MACE-MPA-0 (machine-learned potential) gives ZrHfCN (100) (space group Pmn21) (9.7 Å thick) an E_surf of 2.65 J/m^2.

DFT (PBE) gives zircon-type ZrSiO4 (110) (9.4 Å thick) an E_surf of 1.10 J/m^2.

optB88-vdW gives YLaSi (100) (space group I4/mmm) (4.4 Å thick) (remark: doubtful: it includes the strain energy of another functional's geometry) an E_surf of 1.05 J/m^2.

PET-OMat-S (machine-learned potential) predicts that the (11-20) surface of CoNi (space group P-6m2) (6.1 Å film) has an E_surf of 2.51 J/m^2.